{"formula": "amorphous In-Zn oxide (In:Zn = 1:5)", "case": "12 In atoms, defect-free, quenched sample 5", "xc": "LAK on r2SCAN geometries", "remark": "such values missed their lab check, which had only other elements; a learned potential made the glass", "absolute indium-115 quadrupolar coupling C_Q averaged over all indium atoms [MHz]": 208, "mean absolute ¹¹⁵In quadrupolar coupling constant C_Q over the 3 sites coordinated by 5 O atoms [MHz]": 236, "mean absolute ¹¹⁵In quadrupolar coupling constant C_Q over the 7 sites coordinated by 6 O atoms [MHz]": 184}
{"formula": "gaseous ReI3", "case": "name: rhenium triiodide", "xc": "binary-encounter-Bethe (BEB) theory on G0W0 levels//ωB97X-D3(BJ)", "remark": "not checked against measurements", "electron-impact TICS at 70 eV [Å²]": 22.2, "electron-impact TICS at 100 eV [Å²]": 20.4, "electron-impact TICS at 200 eV [Å²]": 14.9, "electron-impact TICS at 500 eV [Å²]": 8.28, "electron-impact TICS at 1000 eV [Å²]": 4.90}